Simulation summary

monoclinic ZrO2 (P21/c, no. 14), Sr substituting for Zr adjacent to Ge substituting for Zr, charge -1, spin 1/2, about C1 symmetry, nucleus: Zr with 7 O at 2.07 to 2.21 Å, 2.16 Å from the atom with the most spin; HSE06 (remark: this charge is never the stable one; the isotropic part is numerically unsure by about 3 MHz; the isotropic part lacks core polarization); isotropic ⁹¹Zr HFCC 6.06 MHz
C (Fd-3m), Pt on C's site, net spin 2 μB at charge 0 and 3 μB at charge -1, in a metastable form at charge 0; HISS; ΔQ (0/-1) 1.18 amu^½ Å; ΔR_max between charge states 0 and -1 0.10 Å